According to r²SCAN, for the best-conducting or the mean polarisation, La9Cu4Pd5O18 (space group P4/mmm) has a first plasmon energy E_p (best-conducting or mean polarisation) of 1.79 eV. According to r²SCAN, for the best-conducting or the mean polarisation, Mg3GaN (space group Pm-3m) (remark: above a zero of ε1 at 2.77 eV that is too damped to count) has a first plasmon energy E_p (best-conducting or mean polarisation) of 12.17 eV. According to r²SCAN+rVV10, for the best-conducting or the mean polarisation, LiMg4Cu4Ge4 (space group P-43m) has a first plasmon energy E_p (best-conducting or mean polarisation) of 1.98 eV. According to r²SCAN, for the best-conducting or the mean polarisation, Nb2WTe3S6 (space group Pmc21) (remark: above a zero of ε1 at 0.71 eV that is too damped to count) has a first plasmon energy E_p (best-conducting or mean polarisation) of 20.44 eV.